Crystal  Symmetry  Case  Theory  Remark  Result
Cu11Ta6O26  P-1  -  r2SCAN+U  -  shear modulus 42 GPa; modulus of elasticity in tension 108 GPa
Fe4Ho3Ge4  Immm, No. 71  -  DFT (r2SCAN)  4f moments left out  total magnetic moment per atom 0.00 μB/atom
In4NiSr(010) surface  Cmcm, No. 63  NSP calculation  DFT-PBEsol  -  E_vac − EF 3.99 eV
Sr2OTe  P4/nmm  temperature: 300  hybrid DFT (HSE06)  -  largest eigenvalue of the κl tensor at 300 K (HSE06 + BTE) 3.93 W/m-K; directionally averaged lattice thermal conductivity κL of the isotopically pure crystal at 300 K from the HSE06 phonon BTE 3.57 W/m-K; fraction of the scattering of heat-carrying phonons arising from four-phonon (4ph) processes in an HSE06 Boltzmann transport calculation at 300 K 15.4 %; Λ at κ_cum/κL = 0.5 (HSE06 phonon BTE, 300 K) 12.8 nm; lattice thermal conductivity κa at 300 K (Boltzmann transport, HSE06 hybrid functional) 3.93 W/m-K; lattice thermal conductivity along the b axis at 300 K from the Boltzmann transport equation with HSE06 3.93 W/m-K
AgGaTeSe  I212121  -  DFT (r2SCAN)  -  lattice thermal conductivity along the a axis at 300 K from the Boltzmann transport equation with r2SCAN 0.70 W/m-K; b-axis lattice thermal conductivity at 300 K from the Boltzmann transport equation with r2SCAN 0.77 W/m-K; lattice thermal conductivity along the c axis at 300 K (BTE, r2SCAN) 0.67 W/m-K; Λ50 at 300 K (phonon BTE, r2SCAN) 10.4 nm; directionally averaged lattice thermal conductivity κl at 300 K for a monoisotopic composition (Peierls–Boltzmann equation, r2SCAN) 0.72 W/m-K; four-phonon contribution to the total scattering rate of heat-carrying phonons at 300 K (BTE, r2SCAN) 29.3 %
quartz-type BPO4(10-12) surface  P3121, No. 152  -  DFT (r2SCAN)  -  surface formation energy 1.10 J m-2
Ta2NbC2  C2/c  (10-1) surface  DFT (r2SCAN)  -  E_vac − EF 4.05 eV
Ga3S  R-3m  (10-14) surface  r2SCAN+rVV10  -  E_vac − EF 4.15 eV
β-TaON  -  gap: HSE06, wavelength: 450, thickness: 500  r2SCAN+rVV10 with independent particles and HSE06's gap, where absorption reaches 1 per μm  by direct transitions alone, 0.32 eV above the indirect gap  optical absorption edge taken at α = 1 μm⁻¹ 3.45 eV
Al2CuLiTe4  I-4, No. 82  -  hybrid DFT (HSE06)  -  computed smallest direct band-gap energy Eg,dir 2.63 eV
AgHf4N3  R-3m  (01-15) surface  DFT (r2SCAN)  -  E_vac − EF 3.24 eV
AlGaCu2SeS3  P1, No. 1  -  strained cells' levels (r2SCAN, without spin-orbit coupling)  -  valence-band deformation potential 1.1 eV
MgCuAs  Pnma  (410) surface  DFT (r2SCAN)  -  surface formation energy 0.65 J m-2
HgGeTeO6  P312, No. 149  -  DFT (r2SCAN)  -  theoretical density 7.40 g/cm³; formation energy with respect to competing phases -18 meV/atom; cohesive energy 3.80 eV/atom
ZnCd3S4  P-43m, No. 215  -  DFT (r2SCAN)  -  λ (r2SCAN, 0.05 holes/atom) 0.121; logarithmic average frequency of the Eliashberg function α²F(ω) from r2SCAN with 0.05 doped holes per atom 9.9 meV; Tc (anisotropic, r2SCAN, 0.05 holes/atom) 0.0 K; r2SCAN superconducting transition temperature at a doping of 0.05 holes per atom 0.0 K
Be2CaP2  P-3m1, No. 164  -  TASK  -  computed difference between the minimum direct gap and the fundamental gap with the TASK functional 0.94 eV
La2Te  Pnma, No. 62  -  DFT (r2SCAN)  -  formation energy per atom -1.10 eV/atom
Ca6HfO8  Fm-3m  -  hybrid DFT (HSE06)  -  computed smallest direct band-gap energy Eg,dir 5.85 eV; computed SOC-corrected band gap 5.80 eV
AlCd2AgTe4  I-42m, No. 121  -  a fit to the RPA's screening (on r2SCAN's bands)  -  inverse range of the dielectric screening 1.14 Å⁻¹
MgHg4S5  I-4m2  -  r2SCAN+rVV10  -  total magnetic moment per atom 0.00 μB/atom
Ag2CsTe3  P21/m, No. 11  -  hybrid DFT (HSE06)  -  computed bandgap 0.00 eV
Zn2La5  C2/c, No. 15  NSP calculation  DFT (r2SCAN)  -  theoretical density 6.39 g/cm³; cohesive energy 3.41 eV/atom; DOS at EF 0.95 per eV per atom
Ba3ThTe7  Imm2  -  strained cells' levels (r2SCAN, without spin-orbit coupling)  -  conduction-band deformation potential 4.2 eV
NaC6O3N3H15Br  P31c, No. 159  -  the Bethe-Salpeter equation (on r2SCAN's bands)  -  BSE-calculated electron–hole binding energy of the lowest-lying spin-singlet exciton 1.041 eV; singlet–triplet energy gap ΔEST 167.9 meV; lowest bright exciton oscillator strength for optimally polarised light 0.8 per nm³; first bright exciton's total oscillator strength 0.55 per nm³; energy difference ΔE between the first non-dark singlet state and the lowest singlet state 0.000 meV; E(first bright exciton) − E(S1) 0.000 meV